DFT results

With HSE06@PBE, we obtain for AgKBr$_2$ in No. 123 a calculated band gap of 1.76 eV.
Calculations on AlP in P63/mmc (at 2 GPa, started as P63/mmc) with LDA yield a calculated band gap of 0.00 eV. In the lab, AlP (zincblende, F-43m) at ambient pressure shows a band gap of 2.43 eV (300 K, indirect).